Computed values

Calculations on the reaction C2H5O* → C2H5* + O* at a full inhibitor layer of ethanol (bound by EtOH → C2H5O* + H*; 5.1 per nm²) on bare TiSi2(001) in the C54 phase (1.57 nm² cell) with r2SCAN+rVV10 (remark: other bonds change too; the slab has a lower form) yield a d_TS(O–C) of the bond cleaved in the reaction of 2.20 Å and a lower bound on ν_imag of the transition state of 420 1/cm.